With MACE-MPA-0 (machine-learned potential), we obtain for the point defect Sc_Zn⁰ in ScPtZn (Cmcm) (36-atom cell, from the pure elements) a formation energy of 0.07 eV.

Calculations on the point defect Va_Pd⁰ (next to 3 Au, 4 Pd and 5 Pt) in Pt₃Pd₄Au (C2/m) (32-atom cell, from the pure elements) with TM (remark: doubtful: it includes the strain energy of another functional's geometry) yield a formation energy of 1.57 eV.

With DFT (LDA), we obtain for the point defect Va_Na⁰ in CsNaTlBi (R3m) (32-atom cell, from the pure elements) (remark: doubtful: it includes the strain energy of another functional's geometry) a formation energy of 1.31 eV.

With WC, we obtain for a neutral H interstitial in In7GaSb8 (Pmm2) (32-atom cell, from the pure elements) (remark: doubtful: it includes the strain energy of another functional's geometry) a formation energy of 0.93 eV.

With optPBE-vdW, we obtain for the point defect Va_Fe⁰ in MnFeCo₂Ni₄ (P4mm) (32-atom cell, from the pure elements) (remark: doubtful: it includes the strain energy of another functional's geometry) a formation energy of 1.61 eV.

Calculations on the point defect S_Te⁰ in Pt₂S₂SeTe (P2/m) (24-atom cell, from the pure elements) with DFT (LDA) (remark: doubtful: it includes the strain energy of another functional's geometry) yield a formation energy of -0.32 eV.

Calculations on the point defect Sr_K⁰ in K₂SrZn₂S₄ (C2/m) (27-atom cell, from the pure elements) with r²SCAN+rVV10 yield a formation energy of 0.38 eV.

With MACE-MPA-0 (machine-learned potential), we obtain for the point defect Va_Y⁰ (20-fold site) in YCuAl₂ (C2/m) (36-atom cell, from the pure elements) a formation energy of 3.54 eV.

With DFT-r2SCAN, we obtain for a neutral Al vacancy in Cu5AlP (P4/mmm) (28-atom cell, from the pure elements) a formation energy of 2.01 eV.

Calculations on the point defect Ca_Pt⁰ (site 1 of 2) in CaPt₂ (P6₃/mmc) (36-atom cell, Pt-rich) with DFT-PBEsol yield a formation energy of 2.98 eV.

With MACE-MPA-0 (machine-learned potential), we obtain for a neutral Rh-on-Zn antisite (next to 4 Rh and 8 Zn) in RhCu2Zn5 (C2/m) (32-atom cell, from the pure elements) a formation energy of -0.19 eV.

With TPSS, we obtain for a neutral Te interstitial in Cd3Hg2ZnTe6 (Pm) (24-atom cell, from the pure elements) (remark: doubtful: it includes the strain energy of another functional's geometry) a formation energy of 1.36 eV.

With DFT-HSE06, we obtain for the point defect Cᵢ⁰ in Ba₂MgPd₄Sb₃ (P4̄m2) (30-atom cell, from the pure elements) (remark: doubtful: it includes the strain energy of another functional's geometry) a formation energy of 3.11 eV.

Calculations on a neutral Y vacancy (site 1 of 2) in Y3Au7Ga4 (P-1) (28-atom cell, from the pure elements) with DFT-r2SCAN yield a formation energy of 2.93 eV.

With DFT-PBEsol, we obtain for a neutral N interstitial in Sc2Ti2Sn2O (I4/mmm) (35-atom cell, from the pure elements) a formation energy of -1.31 eV.

With MACE-MPA-0 (machine-learned potential), we obtain for a neutral Lu vacancy (site 1 of 2) in YLu2ScO6 (R3) (30-atom cell, from the pure elements) a formation energy of 12.66 eV.

Calculations on the point defect Hᵢ⁰ in YPd₇Si₂ (I4/mmm) (30-atom cell, from the pure elements) with DFT-PBEsol yield a formation energy of -0.08 eV.

With DFT-PBEsol, we obtain for a neutral Cu vacancy in YCu4Ga8 (C2/m) (26-atom cell, from the pure elements) a formation energy of 0.27 eV.

With MACE-MPA-0 (machine-learned potential), we obtain for the point defect Va_Te⁰ (site 1 of 2) in Y₈Bi₃SbTe₄ (R3̄m) (32-atom cell, from the pure elements) a formation energy of 3.75 eV.

With PET-OMat-S (machine-learned potential), we obtain for the point defect Sᵢ⁰ in CuHgSI (Pna2₁) (32-atom cell, from the pure elements) a formation energy of 1.08 eV.

Calculations on a neutral H interstitial in Ti3TaAl4 (C2/m) (32-atom cell, from the pure elements) with r²SCAN+SOC (remark: doubtful: it includes the strain energy of another functional's geometry) yield a formation energy of 0.01 eV.

With DFT-PBEsol, we obtain for the point defect Ni_Cu⁰ in LaYNiCu (Amm2) (24-atom cell, from the pure elements) a formation energy of -0.35 eV.

With DFT-PBEsol, we obtain for the point defect Caᵢ⁰ in CaIn₂TiO₆ (R3) (40-atom cell, from the pure elements) a formation energy of 0.75 eV.

With MACE-MPA-0 (machine-learned potential), we obtain for a neutral O vacancy (3-fold site) in BaCu2O3 (Cmmm) (36-atom cell, from the pure elements) a formation energy of 2.06 eV.